Computed values

Ti4Co (space group I4/m), (100) surface, 14.0 Å film; r²SCAN; work function 3.7 eV
tetragonal Nb2FePd (space group P4/mmm), (110) surface, 7.9 Å thick film; TM; work function 4.2 eV
tetragonal PtPd4Cu4 (space group I4/mmm), (100) surface, 8.0 Å thick film; GGA-PBEsol; work function 4.9 eV
Y2IrNi (space group Fm-3m), (110) surface, 11.9 Å film; WC; work function 3.4 eV
orthorhombic AuSnBi2 (space group Pmmn), (100) surface, 5.9 Å thick film; r²SCAN; work function 4.3 eV
FeCoZn, (110)-oriented film, about 10 Å thick, with nickel in place of the outermost cobalt; HSE (remark: doubtful); work function 4.6 eV
Y3Sc7, (100)-oriented film, ~8 Å thick ({110} of the parent cubic lattice); rMS-RPBEl; work function 3.0 eV
Y2Cu2Ga (space group Cmmm), (110) surface, 11.6 Å film; r²SCAN; work function 3.0 eV
tetragonal Na2Fe2OSe2 (space group I4/mmm), (100) surface, 6.0 Å thick film; HSE; work function 3.6 eV
CuO2Br, (11-20) film, about 9 Å thick (on the ordered crystal's own axes); GGA-PBEsol; work function 5.8 eV
orthorhombic CaNi2P4 (space group Fddd), (010) surface, 11.5 Å thick film; HSE; work function 3.9 eV
hexagonal Zr3RhPd2Al3 (space group P-62m), (10-10) surface, 6.2 Å thick film; GGA-PBEsol; work function 3.7 eV
orthorhombic Ca2AgIn (space group Pmma), (001) surface, 10.5 Å thick film; HSE; work function 3.4 eV
Ti6GaC (space group R-3), (11-20) surface, 3.9 Å film; GGA-PBEsol; work function 3.6 eV
Mn6Co5Pt (space group Immm), (001) surface, 12.1 Å film; HISS (remark: doubtful: the cells may be in different spin or electronic states, so their differences needn't come from the stated change); work function 4.1 eV
body-centered cubic strontium, (111) surface, 5.4 Å thick film; WC; work function 1.2 eV [measured: Sr (Fm-3m): work function = 2.74 eV (mean of literature values, surface cleanliness less certain)]
Fe10Si, (100)-oriented film, about 10 Å thick, with ruthenium in place of the outermost iron; GGA-PBEsol; work function 4.4 eV
trigonal Ti2TaMo3 (space group P3m1), (11-20) surface, 9.1 Å thick film; HSEsol; work function 4.8 eV
monoclinic Co2Ag2Cu (space group C2/m), (001) surface, 5.5 Å thick film; HSE12s (remark: doubtful); work function 4.2 eV
VPd3, (111)-oriented film, around 11 Å in thickness; optB88-vdW; work function 4.9 eV
trigonal ordered Ba0.5Ca0.5AgZn (space group P-3m1), (11-20) surface, 7.0 Å thick film; GAM; work function 3.0 eV
tetragonal Cr8N (space group P42/mnm), (100) surface, 4.1 Å thick film; r²SCAN; work function 4.9 eV
trigonal IrPd2Te6 (space group P-31m), (10-10) surface, 18.5 Å thick film; HSE; work function 4.8 eV
monoclinic Ag2MnCr2S6 (space group C2/m), (010) surface, 5.1 Å thick film; PBEsol+SOC; work function 5.1 eV
Ag4Cu3 (space group C2/m), (110) surface, 10.9 Å film; r²SCAN; work function 4.3 eV
tetragonal SrScSn (space group P4/nmm), (100) surface, 11.9 Å thick film; r²SCAN; work function 3.3 eV
Ba3In2Ge2 (space group Immm), (100) surface, 11.2 Å film; BEEF-vdW; work function 3.3 eV
orthorhombic Mg2ZnSi (space group Amm2), (010) surface, 5.8 Å thick film; MS-PBEl; work function 4.0 eV
Ca3Pd, (010) film, about 10 Å thick, with Ba for the outermost Ca; GGA-PBEsol; work function 2.3 eV
tetragonal LaRuNAs (space group P4/nmm), (100) surface, 4.0 Å thick film; r²SCAN; work function 3.1 eV
SrCaZn2Si2 (space group P-3m1), (11-20) surface, 10.5 Å film; GGA-PBEsol; work function 3.6 eV
NiSeS, N substituting for S in a sheet, 12.5% N; HSE (remark: doubtful: the run may have ended in a false, metastable or unconverged electronic or spin state); work function 5.1 eV